First-principles data

| Compound | Symmetry | System | Method | Remark | Electron affinity (EA) [eV] |
|---|---|---|---|---|---|
| GeSi5 | P21/m | (010) face, slab thickness 7.7 Å, H-passivated | PBEsol | - | 3.56 |
| CsAcS2 | R-3m | (11-20) surface, 8.9 Å film | HLE17 | - | 1.82 |
| MgCu2SiS4 | I-42m | (100) face, d_slab = 5.4 Å | r²SCAN | - | 4.06 |
| KTaO3 | R-3 | (11-20) face, d_slab = 10.9 Å | r²SCAN+SOC | - | 1.84 |
| ZrTiSnS6 | R3 | two-dimensional (2D) nanosheet, thickness 1 layer | TASK | - | 5.82 |
| PdSe6I2 | - | sheet | rVV10 | - | 4.70 |
| SrCa4S5 | C2/m | (100) face, d_slab = 5.8 Å | HSE06 | - | 3.01 |
| SbInSeTe2 | R3m | two-dimensional (2D) nanosheet, thickness 1 layer | LDA | doubtful | 4.51 |
| AgH3NBr | P21/m | (010) face, d_slab = 8.9 Å | r²SCAN | - | 2.56 |
| Sr2SnS3 | C2/c | (110) face, d_slab = 10.8 Å | PBEsol | - | 2.02 |
| GeSb2Se2Te2 | R-3m | (10-11) face, d_slab = 10.6 Å | r²SCAN | - | 4.40 |
| CsHSe | R3m | (11-20) face, d_slab = 16.8 Å | WC | - | 1.66 |
| PtSiS | - | slab cut parallel to the (100) plane, about 9 Å thick, with tellurium in place of the outermost sulfur | r²SCAN | - | 4.56 |
| Mg3ZnO4 | Imm2 | (100) face, d_slab = 3.5 Å | vdW-DF-C09 | - | 2.59 |
| NaHgF3 | R3c | (11-20) face, d_slab = 8.8 Å | r²SCAN+D3(BJ)-ATM | - | 4.91 |
| CuGaOS | P21/c | (001) face, d_slab = 8.8 Å | LDA | - | 4.22 |
| Ag3PTe4 | Pmn21 | (110) face, d_slab = 11.3 Å | HISS | - | 4.03 |
| cubic NaO3Cl | - | (001) face, d_slab = 9.9 Å | PBEsol | - | 1.34 |
| PtSSe | P-3m1 | sheet, 4 layers | rev-vdW-DF2 | - | 5.47 |
| BaLa2O2 | I4/mmm | (101) face, d_slab = 4.1 Å | r²SCAN | - | 2.05 |
| In2HfCl2Br4 | C2/m | (001) surface, 11.9 Å film | HSE06 | - | 3.24 |
| Sr2CuO2Br | R-3m | (11-20) face, d_slab = 8.0 Å | r²SCAN | - | 1.38 |
| HfAs | Cmcm | (001) surface, 4.4 Å film | PBEsol | - | 4.22 |
| GeSbTe3 | R-3 | two-dimensional (2D) nanosheet, 2L | LDA | - | 4.60 |
| Ca2PN3 | Cmce | (001) face, d_slab = 11.2 Å | AM05 | - | 1.09 |
| ZnBr2 | I-42d | (110) surface, 8.2 Å film | SOGGA | - | 3.80 |
| CsCaBr3 | Cmcm | (100) surface, 8.6 Å film | r²SCAN | - | 1.95 |
| K5H3F2 | C2/m | (110) surface, 14.6 Å film | HSE06 | - | 0.76 |
| LiGaSi2O6 | C2/c | (001) surface, 9.9 Å film | MVS | - | 3.33 |
| Hg2Zn2S3Te | P3m1 | (11-20) face, d_slab = 6.1 Å | HISS | - | 3.68 |
| Be2HgZnTe4 | P3m1 | (11-20) face, d_slab = 10.4 Å | vdW-DF3-opt1 | - | 3.83 |
| In8Te2Se3S3 | - | two-dimensional (2D) nanosheet | r²SCAN | doubtful | 4.15 |